{"formula": "(001) fcc aluminum surface", "case": "10.0 Å film", "xc": "GGA-PBEsol", "workfunction [eV]": 4.34, "experiment": "work function 4.41 eV (fcc, (001) face)"}
{"formula": "hafnium niobium nitride (Hf2NbN3)", "sg": "#63", "case": "(001)-oriented surface, 4.5 Å film", "xc": "GGA-PBEsol", "workfunction [eV]": 3.17}
{"formula": "MgFeO2", "sg": "R-3m", "case": "(11-20) surface, 5.9 Å film", "xc": "GGA-PBEsol", "workfunction [eV]": 3.27}
{"formula": "D019 MgCd3", "sg": "P63/mmc", "case": "(0001) surface, 5.0 Å film", "xc": "LDA", "workfunction [eV]": 4.29}
{"formula": "tungsten disulphide", "case": "As on the S site (As_S) in a sheet, 1 in 24", "xc": "GGA-PBEsol", "workfunction [eV]": 5.75}
{"formula": "TiGeSi", "sg": "Fdd2", "case": "(100) surface, 4.9 Å film", "xc": "PW91", "workfunction [eV]": 4.68}
{"formula": "WN", "case": "(11-20) film, about 7 Å thick, with Cr for the outermost W", "xc": "vdW-DF-cx", "workfunction [eV]": 4.04}
{"formula": "(001) marcasite iron ditelluride surface", "sg": "#58", "case": "11.5 Å film", "xc": "LDA", "remark": "doubtful", "workfunction [eV]": 5.06}
{"formula": "TiAl2", "sg": "I41/amd", "case": "(001) surface, 18.2 Å film", "xc": "GGA-PBE", "workfunction [eV]": 4.24}
{"formula": "TiSnS3Se", "sg": "Pm", "case": "sheet, 1 layer", "xc": "LDA", "remark": "doubtful", "workfunction [eV]": 6.19}
{"formula": "intermetallic Co3Pd2", "case": "(001) slab, about 8 Å thick ({210} on the underlying cubic axes), with Ag for the outermost Pd", "xc": "WC", "workfunction [eV]": 4.28}
{"formula": "intermetallic SrAl4", "case": "(100) slab, about 11 Å thick", "xc": "GGA-PBEsol", "workfunction [eV]": 3.73}
{"formula": "Ni3S2", "sg": "R32", "case": "(0001) surface, 9.3 Å film", "xc": "r²SCAN", "workfunction [eV]": 5.34}
{"formula": "intermetallic MgAl2", "case": "(11-20) slab, about 7 Å thick ({110} on the underlying cubic axes), with In for the outermost Al", "xc": "LDA", "workfunction [eV]": 3.89}
{"formula": "(110) B1 lead(II) sulfide surface", "case": "10.6 Å film", "xc": "GGA-PBE", "workfunction [eV]": 4.25, "experiment": "PbS (Fm-3m): work function 4.8 eV"}
{"formula": "palladium platinum germanide (Pd5PtGe3)", "sg": "#38", "case": "(010)-oriented surface, 17.3 Å film", "xc": "GGA-PBEsol", "workfunction [eV]": 4.77}
{"formula": "tantalum metal", "case": "(001) slab, about 10 Å thick, with Fe for the outermost Ta", "xc": "GGA-PBE", "workfunction [eV]": 4.21}
{"formula": "hafnium zirconium carbide (Hf2ZrC3)", "sg": "#71", "case": "(001)-oriented surface, 9.9 Å film", "xc": "GGA-PBE", "workfunction [eV]": 3.53}
{"formula": "(11-20) intermetallic AuCuSn2 surface", "sg": "#187", "case": "4.3 Å film", "xc": "GGA-PBEsol", "workfunction [eV]": 4.35}
{"formula": "antifluorite Be2B", "sg": "Fm-3m", "case": "(111) surface, 7.9 Å film", "xc": "RPBE", "workfunction [eV]": 4.17}
{"formula": "WMoB4", "sg": "R3m", "case": "(11-20) surface, 6.0 Å film", "xc": "GGA-PBE", "workfunction [eV]": 4.94}
{"formula": "YInN2", "sg": "I41/amd", "case": "(001) surface, 7.0 Å film", "xc": "GGA-PBE", "workfunction [eV]": 3.97}
{"formula": "Ag2CuSn", "sg": "Pmn21", "case": "(100) surface, 6.9 Å film", "xc": "GGA-PBEsol", "workfunction [eV]": 4.55}
{"formula": "(100) O'3-sodium nickelate surface", "sg": "#12", "case": "10.0 Å film", "xc": "GGA-PBEsol", "workfunction [eV]": 5.17}
{"formula": "(0001) trigonal tellurium surface", "sg": "#154", "case": "17.9 Å film", "xc": "HSE", "workfunction [eV]": 4.83, "experiment": "Te (A8, P3121): work function 4.73 eV (thermionic)"}
{"formula": "SnSi3C4", "sg": "P3m1", "case": "(11-20) surface, 4.8 Å film", "xc": "GGA-PBE", "workfunction [eV]": 4.94}
{"formula": "(110) beta′-CuZn surface", "case": "12.5 Å film", "xc": "GGA-PBE", "workfunction [eV]": 4.61}
{"formula": "zirconium ruthenium nickel silicide (ZrRuNiSi2)", "sg": "#119", "case": "(100)-oriented surface, 3.8 Å film", "xc": "GGA-PBE", "workfunction [eV]": 4.38}
{"formula": "titanium niobium nitride (Ti2NbN3)", "sg": "#71", "case": "(001)-oriented surface, 13.6 Å film", "xc": "GGA-PBE", "workfunction [eV]": 3.42}
{"formula": "iridium palladium nickel germanide (IrPd2NiGe2)", "sg": "#115", "case": "(001)-oriented surface, 6.4 Å film", "xc": "GGA-PBE", "workfunction [eV]": 4.62}
{"formula": "Mg2Sb3", "sg": "P-3m1", "case": "(11-20) surface, 4.8 Å film", "xc": "r²SCAN", "workfunction [eV]": 4.64}
{"formula": "Pt3Al", "sg": "Pm-3m", "case": "(111) surface, 6.7 Å film", "xc": "RPBE", "workfunction [eV]": 5.00}